{"compound": "CsSr2PaO5", "space_group": "Immm, no. 71", "method": "r2SCAN", "average atomic basin volume of cesium from Bader analysis [Å^3]": 33.8, "average atomic basin volume of strontium from Bader analysis [Å^3]": 18.1, "average atomic basin volume of protactinium from Bader analysis [Å^3]": 15.4, "average atomic basin volume of oxygen from Bader analysis [Å^3]": 16.8}
{"compound": "SrIrPdGaSn", "space_group": "P4/nmm, no. 129", "method": "r2SCAN", "average atomic basin volume of strontium from Bader analysis [Å^3]": 18.3, "average atomic basin volume of iridium from Bader analysis [Å^3]": 27.9, "average atomic basin volume of palladium from Bader analysis [Å^3]": 22.4, "average atomic basin volume of gallium from Bader analysis [Å^3]": 16.4, "average atomic basin volume of tin from Bader analysis [Å^3]": 20.1}
{"compound": "Tm2FeC4", "space_group": "Ibam, no. 72", "method": "r2SCAN", "average atomic basin volume of thulium from Bader analysis [Å^3]": 13.4, "average atomic basin volume of iron from Bader analysis [Å^3]": 11.0, "average atomic basin volume of carbon from Bader analysis [Å^3]": 12.0}
{"compound": "GdPd3", "space_group": "Pm-3m, no. 221", "method": "r2SCAN", "average atomic basin volume of gadolinium from Bader analysis [Å^3]": 15.0, "average atomic basin volume of palladium from Bader analysis [Å^3]": 18.2}
{"compound": "Ca2NiWO6", "space_group": "C2/m", "method": "r2SCAN+U", "average atomic basin volume of calcium from Bader analysis [Å^3]": 11.7, "average atomic basin volume of nickel from Bader analysis [Å^3]": 8.5, "average atomic basin volume of tungsten from Bader analysis [Å^3]": 8.3, "average atomic basin volume of oxygen from Bader analysis [Å^3]": 12.6}
{"compound": "C12H12HgI2N2", "space_group": "P-1, no. 2", "method": "r2SCAN+rVV10", "average atomic basin volume of nitrogen from Bader analysis [Å^3]": 13.4, "average atomic basin volume of hydrogen from Bader analysis [Å^3]": 6.7, "average atomic basin volume of mercury from Bader analysis [Å^3]": 24.7, "average atomic basin volume of carbon from Bader analysis [Å^3]": 9.9, "average atomic basin volume of iodine from Bader analysis [Å^3]": 50.3}
{"compound": "BaW4O12", "space_group": "Im-3m, no. 229", "method": "r2SCAN+U", "average atomic basin volume of barium from Bader analysis [Å^3]": 18.6, "average atomic basin volume of tungsten from Bader analysis [Å^3]": 9.1, "average atomic basin volume of oxygen from Bader analysis [Å^3]": 14.1}
{"compound": "AlWO4", "space_group": "C2/m", "method": "r2SCAN+U", "average atomic basin volume of aluminum from Bader analysis [Å^3]": 3.2, "average atomic basin volume of tungsten from Bader analysis [Å^3]": 9.3, "average atomic basin volume of oxygen from Bader analysis [Å^3]": 11.7}
{"compound": "Ca6Sn2NH", "space_group": "Fm-3m, no. 225", "method": "r2SCAN", "average atomic basin volume of calcium from Bader analysis [Å^3]": 15.2, "average atomic basin volume of tin from Bader analysis [Å^3]": 56.5, "average atomic basin volume of nitrogen from Bader analysis [Å^3]": 18.4, "average atomic basin volume of hydrogen from Bader analysis [Å^3]": 13.5}
{"compound": "CsPbHoCl6", "space_group": "P312", "method": "r2SCAN+rVV10", "average atomic basin volume of cesium from Bader analysis [Å^3]": 39.8, "average atomic basin volume of lead from Bader analysis [Å^3]": 24.5, "average atomic basin volume of holmium from Bader analysis [Å^3]": 14.7, "average atomic basin volume of chlorine from Bader analysis [Å^3]": 36.1}
{"compound": "YScW2C3", "space_group": "Cm, no. 8", "method": "r2SCAN", "average atomic basin volume of yttrium from Bader analysis [Å^3]": 13.7, "average atomic basin volume of scandium from Bader analysis [Å^3]": 10.4, "average atomic basin volume of tungsten from Bader analysis [Å^3]": 17.2, "average atomic basin volume of carbon from Bader analysis [Å^3]": 13.1}
{"compound": "MgSn3Cl8", "space_group": "C222", "method": "r2SCAN+rVV10", "average atomic basin volume of magnesium from Bader analysis [Å^3]": 5.6, "average atomic basin volume of tin from Bader analysis [Å^3]": 22.4, "average atomic basin volume of chlorine from Bader analysis [Å^3]": 33.9}